According to PBEsol+DMFT, a Li-for-Co substitution in Co₂FeAl (Fm3̄m, no. 225) (6.25% Li substitution) has a maximum long-time d-shell magnetic moment in the paramagnetic phase of 2.530 μ_B and a largest instantaneous d-electron local moment of 2.749 μ_B.
According to PBEsol+DMFT, the (112̄0) face of V₂IrC (R3m, no. 160) (4.2-Å-thick slab) has a maximum long-time d-shell magnetic moment in the paramagnetic phase of 0.243 μ_B, a largest instantaneous d-electron local moment of 1.815 μ_B and a m*/m_band of 1.119.
According to PBEsol+DMFT, a neutral H vacancy in Ni₂H (P3̄m1, no. 164) (cell size N_atoms = 27) has a maximum long-time d-shell magnetic moment in the paramagnetic phase of 0.267 μ_B and a largest instantaneous d-electron local moment of 1.027 μ_B.
According to PBEsol+DMFT, Mo2VSe5Te (Cm) has a maximum long-time d-shell magnetic moment in the paramagnetic phase of 0.455 μ_B, a largest instantaneous d-electron local moment of 1.873 μ_B and a m*/m_band of 1.351.
At the PBEsol+DMFT level, a W-for-Mo substitution in MoPt₂ (Cmcm, no. 63) (substitution level 1/12) shows a maximum long-time d-shell magnetic moment in the paramagnetic phase of 0.123 μ_B and a largest instantaneous d-electron local moment of 1.786 μ_B.
According to PBEsol+DMFT, CoPt₂Ni₃ (P3m1, no. 156) has a maximum long-time d-shell magnetic moment in the paramagnetic phase of 1.436 μ_B, a largest instantaneous d-electron local moment of 1.845 μ_B and a m*/m_band of 2.894.
At the PBEsol+DMFT level, Ba2MoO4 (I4/mmm) shows a maximum long-time d-shell magnetic moment in the paramagnetic phase of 1.024 μ_B, a largest instantaneous d-electron local moment of 1.917 μ_B and a m*/m_band of 2.217.
According to PBEsol+DMFT, a thin (101̄1)-oriented layer of Ni₂AuIn₄ (thickness t ≈ 7 Å (ordered-cell indices), Bi substitution at the outermost In sites) has a maximum long-time d-shell magnetic moment in the paramagnetic phase of 0.057 μ_B, a largest instantaneous d-electron local moment of 0.952 μ_B and a m*/m_band of 1.132.